DFT results

compound  symmetry  case  method  remark  result
chalcopyrite MgSnAs2  I-42d  -  HSE06  -  computed direct gap Eg^dir 1.30 eV
AsPS3  P21/c  -  r2SCAN+rVV10  -  formation energy -0.18 eV atom⁻¹
monoclinic copper aluminum telluride (CuAlTe2)  P21/c, No. 14  -  r2SCAN+rVV10  -  shear modulus 18 GPa; Young modulus 46 GPa
Zn3(BO3)2  Pnnm  -  r2SCAN+rVV10  -  total magnetic moment per atom 0.00 Bohr magnetons per atom
rhombohedral Fr3 Sb1 Te3  R3m, No. 160  -  r2SCAN+D4  -  bulk modulus K 11 GPa
VO(AsO4)  P42/mbc  (111) surface  r2SCAN+rVV10  -  E_surf 0.75 J/m^2
Sn3SiO5  P21  -  r2SCAN  -  formation energy -1.85 eV atom⁻¹
monoclinic F7 Hf1 Tl1  P21, No. 4  -  HSE06  -  computed energy gap 5.32 eV
ε-indium monoselenide  P-6m2, No. 187  As substitutional on Se  the study of a defect (r2SCAN+rVV10, against HSE06's band edges)  -  formation energy of the defect with the Fermi level at mid-gap, under growth conditions that favour it 0.78 eV
orthorhombic Lu2 Se4 Zn1  Pnma, No. 62  -  r2SCAN  -  shear modulus 29 GPa; Young modulus 75 GPa
orthorhombic Mg1 O2 Zn1  Pna21, No. 33  -  r2SCAN  -  STH level depth 0.79 eV; hole self-trapping energy 0.22 eV
rhombohedral La3 Mo1 O6  R-3, No. 148  -  r2SCAN+U+rVV10  the magnetic order is undecided  total magnetic moment per atom 0.00 Bohr magnetons per atom